Calculated properties

monoclinic ZrO2 [P21/c], F on O's site next to interstitial H, charge +1, spin 1/2, on the O site with 3 Zr at a mean 2.09 Å, about C1 symmetry, nucleus: Zr with 7 O at 2.07 to 2.31 Å, 3.31 Å from the atom with the most spin
functional: HSE
remark: not checked against measurements; this charge is never the stable one
⁹¹Zr quadrupole coupling constant C$_{Q}$: -21.9 MHz
η$_{Q}$: 0.33